[DFT-PBE] Sc3AlN4 [Pm-3m] (remark: doubtful: it includes the strain energy of another functional's geometry): ΔH_mix relative to ScN (Fm-3m) and AlN (Fm-3m) = 114.4 meV per atom